Computed values

## Ag5SbSe4 in C2/m
DFT-r2SCAN results
mean distance from the Se site to its 6 nearest neighbours: 2.814 Å

## C6H18Cr2N12 in R-3, at 4 GPa
PBEsol+DMFT results
calculated band gap: 1.76 eV

## NiPt2W3 in P4/mmm
HSE03 results
remark: without LO-TO splitting
top optical phonon: 223 cm⁻¹

## Al3AuGe2In3 in P-62m
DFT-PBEsol results
volume: 19.7 Å³ per atom